Computed values

Q: What does VASP (PBE) give for a dilute solid solution of antimony in silver held at 290 °C and −1.5 GPa (remark: positive pressure is hydrostatic tension)?
A: The solute-induced relaxation volume is 7.69 Å3, the attempt frequency Γ0 is 1.93 THz, the activation energy Q for solute diffusion is 1.37 eV and the log₁₀ solute diffusivity (cm²/s) is -14.20.